Calculated properties

According to PBEsol+DMFT, TlPdF3 (#221) has a highest long-lived on-site d-electron moment in the paramagnetic (PM) phase of 1.821 μB and a max. d-shell μ_inst of 1.866 μB.